At the r²SCAN with semicore states level, an O atom (bonded to 2 In and 1 Ga at 1.90 to 2.11 Å) in amorphous mixed oxide of indium, gallium and zinc in the atomic proportions 2:1:2 (defect-free, quenched sample 7) (remark: such values missed their lab check; a learned potential made the glass) shows a quadrupole coupling C_Q of ¹⁷O of 4.13 MHz.
According to r²SCAN with semicore states, an O atom (bonded to 2 Ga and 1 Zn at 1.83 to 2.04 Å) in amorphous Ga-Zn-O with Ga:Zn = 1:1 (defect-free, quenched sample 7) (remark: such values missed their lab check; a learned potential made the glass) has a quadrupole coupling C_Q of ¹⁷O of 4.47 MHz.
According to r²SCAN with semicore states, an O atom (bonded to 1 In and 2 Zn at 1.92 to 2.06 Å) in amorphous In-Ga-Zn oxide (In:Ga:Zn = 5:1:6) (defect-free, quenched sample 5) (remark: such values missed their lab check; a learned potential made the glass) has a quadrupole coupling C_Q of ¹⁷O of 4.80 MHz.
According to HSE06 on r²SCAN geometries, an O atom (bonded to 3 In and 1 Ga; 2.99 Å from the defect) at interstitial H (charge -1; as H on metal; nearest metals In at 1.8 Å, Ga at 2.9 Å, Ga at 3.0 Å, Ga at 3.2 Å and Ga at 3.3 Å) in amorphous In-Ga-O with In:Ga = 1:1 (remark: such values missed their lab check; a learned potential made the glass; usually not the lowest form at this charge) has a quadrupole coupling C_Q of ¹⁷O of -0.80 MHz.
At the r²SCAN level, an O atom (bonded to 3 In; 1.83 Å from the defect) at interstitial H (charge +1; as a hydroxyl; nearest metals In at 2.5 Å, In at 2.6 Å, In at 2.7 Å, In at 2.8 Å and In at 3.0 Å) in non-crystalline In2O3 (remark: such values missed their lab check; a learned potential made the glass) shows a quadrupole coupling C_Q of ¹⁷O of 3.69 MHz and a field-gradient asymmetry η of 0.38.
According to r²SCAN, an O atom (bonded to 1 Ga and 3 Zn; 3.96 Å from the defect) at an O vacancy (charge 0; the missing O was bonded to 1 Ga and 3 Zn; nearest metals Ga at 1.6 Å, Zn at 1.7 Å, Zn at 2.6 Å, Zn at 2.8 Å and Ga at 3.2 Å) in amorphous Ga-Zn-O with Ga:Zn = 1:5 (remark: such values missed their lab check; a learned potential made the glass) has a quadrupole coupling C_Q of ¹⁷O of -2.56 MHz and a field-gradient asymmetry η of 0.10.
At the LAK on r²SCAN geometries level, an O atom (bonded to 4 In; 3.97 Å from the defect) at interstitial H (charge +1; as a hydroxyl; nearest metals In at 2.5 Å, In at 2.7 Å, In at 2.7 Å, In at 2.8 Å and In at 2.9 Å) in amorphous In-Ga-O with In:Ga = 2:1 (remark: such values missed their lab check; a learned potential made the glass) shows a quadrupole coupling C_Q of ¹⁷O of 2.59 MHz.
According to HSE06 on r²SCAN geometries, an O atom (bonded to 3 Ga; 2.75 Å from the defect) (the higher in coupling of 2 such) at interstitial H (charge -1; as H on metal; nearest metals Ga at 1.7 Å, Zn at 1.8 Å, Ga at 2.8 Å, Ga at 3.0 Å and Ga at 3.1 Å) in amorphous mixed oxide of indium, gallium and zinc in the atomic proportions 1:4:1 (remark: such values missed their lab check; a learned potential made the glass; usually not the lowest form at this charge) has a quadrupole coupling C_Q of ¹⁷O of 4.59 MHz.
According to HSE06 on r²SCAN geometries, an O atom (bonded to 3 In and 1 Ga; 2.98 Å from the defect) at an O vacancy (charge +2; the missing O was bonded to 4 In; nearest metals In at 2.2 Å, In at 2.4 Å, In at 2.7 Å, In at 2.8 Å and In at 3.5 Å) in amorphous mixed oxide of indium, gallium and zinc in the atomic proportions 10:1:1 (remark: such values missed their lab check; a learned potential made the glass) has a quadrupole coupling C_Q of ¹⁷O of -2.80 MHz.
At the LAK on r²SCAN geometries level, an O atom (bonded to 2 In and 1 Ga; 2.90 Å from the defect) at an O vacancy (charge 0; the missing O was bonded to 2 In and 1 Ga; nearest metals Ga at 1.5 Å, In at 1.8 Å, In at 2.3 Å, Ga at 3.4 Å and Ga at 3.4 Å) in amorphous In-Ga-O with In:Ga = 1:2 (remark: such values missed their lab check; a learned potential made the glass) shows a quadrupole coupling C_Q of ¹⁷O of 4.53 MHz.
At the LAK on r²SCAN geometries level, an O atom (bonded to 2 Ga; 3.48 Å from the defect) at interstitial H (charge -1; as a hydroxyl; nearest metals Ga at 2.5 Å, Ga at 2.5 Å, Ga at 2.6 Å, Ga at 3.0 Å and Ga at 3.1 Å) in amorphous Ga-Zn oxide (Ga:Zn = 2:1) (remark: such values missed their lab check; a learned potential made the glass; metals trap two of the electrons; includes a lasting rearrangement of the glass) shows a quadrupole coupling C_Q of ¹⁷O of -5.12 MHz.
At the LAK on r²SCAN geometries level, an O atom (neighbours Ga at 1.82 Å (which has 4 O), Ga at 1.89 Å (4 O), Ga at 1.91 Å (4 O); 2.5 Å from the defect) at an O vacancy (charge +2; the missing O was bonded to 2 Ga and 2 Zn; nearest metals Zn at 2.1 Å, Ga at 2.2 Å, Ga at 2.5 Å, Zn at 2.6 Å and Zn at 3.1 Å) in amorphous Ga-Zn oxide (Ga:Zn = 1:2) (remark: such values missed their lab check; a learned potential made the glass; includes a lasting rearrangement of the glass) shows a quadrupole coupling C_Q of ¹⁷O of 5.98 MHz and a field-gradient asymmetry η of 0.28.
At the LAK on r²SCAN geometries level, an O atom (bonded to 1 In, 1 Ga and 1 Zn; 2.96 Å from the defect) at an O vacancy (charge +2; the missing O was bonded to 1 In, 1 Ga and 1 Zn; nearest metals In at 2.1 Å, Ga at 2.1 Å, Zn at 2.4 Å, In at 3.2 Å and Ga at 3.3 Å) in amorphous mixed oxide of indium, gallium and zinc in the atomic proportions 3:1:1 (remark: such values missed their lab check; a learned potential made the glass) shows a quadrupole coupling C_Q of ¹⁷O of -3.14 MHz.
At the HSE06 on r²SCAN geometries level, an O atom (bonded to 2 In and 2 Zn; 3.92 Å from the defect) at an O vacancy holding two H (charge +2; as one H on metal and a hydroxyl; the missing O was bonded to 1 In and 3 Zn; nearest metals Zn at 1.9 Å, Zn at 2.0 Å, In at 2.2 Å, Zn at 2.2 Å and Zn at 2.8 Å) in amorphous In-Zn-O with In:Zn = 1:2 (remark: such values missed their lab check; a learned potential made the glass) shows a quadrupole coupling C_Q of ¹⁷O of 1.25 MHz.
According to r²SCAN, an O atom (bonded to 4 In; 2.94 Å from the defect) (the lower in coupling of 2 such) at an O vacancy holding two H (charge 0; as two H on metals; the missing O was bonded to 4 In; nearest metals In at 2.2 Å, In at 2.2 Å, In at 2.2 Å, In at 2.4 Å and In at 3.7 Å) in amorphous In-Ga-O with In:Ga = 3:1 (remark: such values missed their lab check; a learned potential made the glass) has a quadrupole coupling C_Q of ¹⁷O of -1.89 MHz and a field-gradient asymmetry η of 0.71.
At the LAK on r²SCAN geometries level, an O atom (bonded to 3 In and 1 Zn; 3.24 Å from the defect) at an O vacancy holding two H (charge +2; as one H on metal and a hydroxyl; the missing O was bonded to 3 In; nearest metals In at 2.0 Å, In at 2.3 Å, In at 2.7 Å, Zn at 2.8 Å and In at 3.5 Å) in amorphous In-Zn-O with In:Zn = 5:1 (remark: such values missed their lab check; a learned potential made the glass) shows a quadrupole coupling C_Q of ¹⁷O of -2.46 MHz.
According to LAK on r²SCAN geometries, an O atom (bonded to 1 In, 1 Ga and 2 Zn at 1.95 to 2.13 Å) in amorphous mixed oxide of indium, gallium and zinc in the atomic proportions 1:3:2 (defect-free, quenched sample 8) (remark: such values missed their lab check; a learned potential made the glass) has a quadrupole coupling C_Q of ¹⁷O of 2.55 MHz.
According to LAK on r²SCAN geometries, an O atom (bonded to 2 In and 2 Ga at 1.87 to 2.38 Å) in amorphous mixed oxide of indium, gallium and zinc in the atomic proportions 1:2:1 (defect-free, quenched sample 5) (remark: such values missed their lab check; a learned potential made the glass) has a quadrupole coupling C_Q of ¹⁷O of 2.26 MHz.
At the LAK on r²SCAN geometries level, an O atom (bonded to 3 Ga; 3.97 Å from the defect) (the lower in coupling of 2 such) at interstitial H (charge -1; as a hydroxyl; nearest metals Ga at 2.4 Å, Ga at 2.6 Å, Ga at 2.6 Å, Ga at 2.7 Å and Ga at 2.8 Å) in amorphous Ga2O3 (remark: such values missed their lab check; a learned potential made the glass; metals trap two of the electrons; includes a lasting rearrangement of the glass) shows a quadrupole coupling C_Q of ¹⁷O of 4.65 MHz.
At the HSE06 on r²SCAN geometries level, an O atom (bonded to 2 In and 2 Ga; 3.99 Å from the defect) at an O vacancy (charge 0; the missing O was bonded to 2 In and 2 Ga; nearest metals Ga at 1.7 Å, Ga at 1.8 Å, In at 2.0 Å, In at 2.4 Å and In at 3.5 Å) in amorphous In-Ga-Zn oxide (In:Ga:Zn = 3:2:1) (remark: such values missed their lab check; a learned potential made the glass; includes a lasting rearrangement of the glass) shows a quadrupole coupling C_Q of ¹⁷O of -2.81 MHz.
According to r²SCAN, an O atom (bonded to 1 In, 1 Ga and 1 Zn; 3.02 Å from the defect) at an O vacancy (charge +2; the missing O was bonded to 2 In, 1 Ga and 1 Zn; nearest metals In at 2.3 Å, Zn at 2.3 Å, In at 2.9 Å, Ga at 2.9 Å and Ga at 3.4 Å) in amorphous mixed oxide of indium, gallium and zinc in the atomic proportions 2:3:1 (remark: such values missed their lab check; a learned potential made the glass) has a quadrupole coupling C_Q of ¹⁷O of 4.48 MHz and a field-gradient asymmetry η of 0.29.
At the LAK on r²SCAN geometries level, an O atom (bonded to 3 In and 1 Zn; 2.86 Å from the defect) at an O vacancy holding two H (charge 0; as two H on metals; the missing O was bonded to 3 In; nearest metals In at 1.9 Å, In at 2.3 Å, In at 2.4 Å, Zn at 3.2 Å and Zn at 3.3 Å) in amorphous In-Zn-O with In:Zn = 1:1 (remark: such values missed their lab check; a learned potential made the glass; includes a lasting rearrangement of the glass) shows a quadrupole coupling C_Q of ¹⁷O of 1.98 MHz.
According to HSE06 on r²SCAN geometries, an O atom (bonded to 3 Ga; 3.18 Å from the defect) at an O vacancy (charge +2; the missing O was bonded to 3 Ga; nearest metals Ga at 1.9 Å, Ga at 2.2 Å, Ga at 2.3 Å, Ga at 3.0 Å and Ga at 3.5 Å) in amorphous Ga-Zn-O with Ga:Zn = 5:1 (remark: such values missed their lab check; a learned potential made the glass) has a quadrupole coupling C_Q of ¹⁷O of 6.49 MHz.
At the r²SCAN with semicore states level, an O atom (bonded to 2 In and 2 Zn at 1.91 to 2.26 Å) in amorphous In-Zn-O with In:Zn = 2:1 (defect-free, quenched sample 3) (remark: such values missed their lab check; a learned potential made the glass) shows a quadrupole coupling C_Q of ¹⁷O of 2.06 MHz.
According to LAK on r²SCAN geometries, an O atom (bonded to 2 In and 1 Ga; 3.61 Å from the defect) at interstitial H (charge +1; as a hydroxyl; nearest metals In at 2.5 Å, In at 2.6 Å, Ga at 2.9 Å, In at 3.2 Å and In at 3.5 Å) in low-density non-crystalline InGaZnO4 (mass density 5.53 g/cm³) (remark: such values missed their lab check; a learned potential made the glass) has a quadrupole coupling C_Q of ¹⁷O of 4.21 MHz.
According to r²SCAN with semicore states, an O atom (bonded to 2 In and 2 Zn at 1.93 to 2.30 Å) in amorphous In-Zn oxide (In:Zn = 1:5) (defect-free, quenched sample 6) (remark: such values missed their lab check; a learned potential made the glass) has a quadrupole coupling C_Q of ¹⁷O of -2.47 MHz.
At the HSE06 on r²SCAN geometries level, an O atom (bonded to 2 In and 1 Zn; to 3 In and 1 Zn without the defect; 3.57 Å from the defect) at an O vacancy (charge 0; the missing O was bonded to 2 In and 1 Zn; nearest metals Zn at 1.3 Å, In at 2.1 Å, In at 2.2 Å, Ga at 2.9 Å and Ga at 3.0 Å) in amorphous In-Ga-Zn oxide (In:Ga:Zn = 2:1:3) (remark: such values missed their lab check; a learned potential made the glass) shows a quadrupole coupling C_Q of ¹⁷O of 4.65 MHz.
At the HSE06 on r²SCAN geometries level, an O atom (bonded to 1 Ga and 3 Zn; 3.27 Å from the defect) at interstitial H (charge -1; as H on metal; nearest metals Zn at 1.6 Å, Zn at 1.7 Å, Zn at 2.9 Å, Zn at 3.1 Å and Zn at 3.2 Å) in amorphous mixed oxide of indium, gallium and zinc in the atomic proportions 1:3:6 (remark: such values missed their lab check; a learned potential made the glass; usually not the lowest form at this charge; includes a lasting rearrangement of the glass) shows a quadrupole coupling C_Q of ¹⁷O of -1.89 MHz.
At the HSE06 on r²SCAN geometries level, an O atom (bonded to 1 In and 2 Ga; 2.94 Å from the defect) at an O vacancy (charge +2; the missing O was bonded to 3 Ga; nearest metals Ga at 1.4 Å, Ga at 2.2 Å, Ga at 2.4 Å, Ga at 3.4 Å and Ga at 3.5 Å) in amorphous In-Ga oxide (In:Ga = 1:5) (remark: such values missed their lab check; a learned potential made the glass; the structure isn't a minimum in HSE06; includes a lasting rearrangement of the glass) shows a quadrupole coupling C_Q of ¹⁷O of 4.79 MHz.